Computed values

Q: What does r2SCAN give for a neutral vanadium monovacancy (v_V) (14-fold site) in V6Ge2P [No. 157] (27-site supercell)?
A: The largest atomic shift in the host crystal is 0.216 angstrom.

Task: estimate the rev-vdW-DF2 result for neutral zinc on the germanium site (Zn_Ge) in ordered Ru2ZnSn0.5Ge0.5 [No. 123] (32-atom supercell, referenced to the pure elements) (remark: doubtful: it includes the strain energy of another functional's geometry).
Answer: E_f 0.85 eV

Q: What does PET-OMat-S (machine-learned potential) give for Sn substituting for Ga (next to 4 Sb) in Ga5PSb4 [I-4] (1 in 20)?
A: The ΔE_sub is 0.60 eV.

Task: estimate the r2SCAN+rVV10 result for LaScNi2Si2 [P-3m1].
Answer: volume per atom 17.4 Å³ per atom

Q: What does LDA give for Ba2AlSiP [No. 11] (remark: doubtful: it includes the strain energy of another functional's geometry)?
A: The ΔHf is -0.62 eV/atom.

Q: What does PBEsol give for a (001) slab of MoSi2 [No. 62] (thickness t = 16.7 Å)?
A: The γ_surf is 2.89 J/m^2.

Q: What does PBEsol give for LuScMn2Ru2Si4 [No. 21]?
A: The K0 is 162 GPa.

Task: estimate the PBEsol result for In6GaSnP6 [P1] (close pair).
Answer: pair interaction energy (negative = attractive) -0.928 eV

Q: What does r2SCAN give for a phosphorus atom occupying a carbon lattice site (P_C) (next to 3 Hf and 3 Ti) in HfWTi2C4 [No. 166] (1 in every 16 substituted)?
A: The a-axis lattice constant is 3.156 angstrom, the unit cell dimension c is 30.77 angstrom, the mean dopant-site bond length (CN = 6) is 2.383 angstrom and the change in cell volume per atom is 2.980 %.

Q: What does PBEsol give for the (100) surface of Mn2FeCo [I-4m2] (3.5 Å film)?
A: The net spin moment is 2.77 μB/atom.

Q: What does HSE06 give for a neutral Hf-on-Zr antisite in Hf2ZrTiN2 [Amm2] (24-atom cell, from the pure elements) (remark: doubtful: it includes the strain energy of another functional's geometry)?
A: The E_f is 0.11 eV.

Q: What does r2SCAN+rVV10 give for a (001) slab of Y4CoPd [No. 15] (thickness t = 5.1 Å)?
A: The calculated band gap is 0.00 eV.